{"compound": "orthorhombic YBa2Cu3O7", "space_group": "Pmmm", "system": "+2.25% shear, axes [010] and [100]", "method": "PW91", "density of states within about 0.4 eV of the Fermi level [states/eV per atom]": 0.323}